With v2-sregTM, we obtain for W2Ru7Co (P3m1, no. 156) a density of states within about 0.2 eV of the Fermi level of 0.892 states/eV per atom, a spin polarisation near the Fermi level of -2.66 % and a largest spin moment on one atom of 0.891 μB.

With HSE06, we obtain for MoCr3Al2C2 (P3m1) (+1% biaxial strain in the (10-10) plane, other dimensions held) a computed band gap of 0.0 eV.

With PET-MAD-S 1.6 (machine-learned potential), we obtain for CsPtF6 (R-3m, no. 166) (uniaxial [1-100] strain of -3%) a volume of 18 Å³/atom.

With GW (G0W0 from HSE06), we obtain for Ba2ZnO3 (Immm, no. 71) (uniaxial [100] strain of +2%, laterally clamped) a computed band gap of 2.3 eV.

Calculations on alpha-tetrathiafulvalene (C6H4S4) (P21/c) with rVV10 yield a lowest optical phonon at the zone centre (negative if imaginary) of 40.46 cm⁻¹.

With r2SCAN, we obtain for TiHfMn4 (P-3m1, no. 164) a density of states within about 0.4 eV of the Fermi level of 1.191 states/eV per atom.

Calculations on Mg3Cd3S4Se2 (P3m1, no. 156) (biaxially strained by -3% in the (0001) plane) with HSE06 yield a computed smallest direct gap of 2.211 eV, a hole mass (harmonic mean over directions) of 0.495 m_e, an energy relative to the unstrained cell of 14.26 meV/atom and a mean in-plane stress, positive in tension of -2.970 GPa.

With LAK, we obtain for Ba2SrGaO (P4/mmm, no. 123) a volume of 32 Å³/atom.

Calculations on Sc2HfTiRu2Co2 (P4mm, no. 99) (applied [001]–[110] shear of +2.25%) with r2SCAN yield a mean distance to the nearest neighbour of 2.668 Å, a shortest distance from Ti to its first shell of neighbours of 2.606 Å and a longest distance from Ti to its first shell of neighbours of 2.678 Å.

With WC, we obtain for Ge2OF2 (P4_2/nmc, no. 137) a computed band gap of 2.7 eV.

Calculations on Ba2MgSeO6 (Fm-3m, no. 225) (biaxially strained by +1.2% in the (001) plane) with r2SCAN yield an onset of strong absorption (10 per μm) of 6.184 eV, a reflectance at 589 nm of 13.48 %, a refractive index at 589 nm of 2.149, an extinction coefficient at 589 nm of 0.134, a refractive index at 193 nm of 2.500 and an extinction coefficient at 193 nm of 0.350.

With r2SCAN+rVV10, we obtain for InB3N2P2 (Pmm2, no. 25) (biaxially strained by +1.5% in the (010) plane) a longest distance from N to its first shell of neighbours of 1.713 Å and a strain normal to the (010) plane of -0.192 %.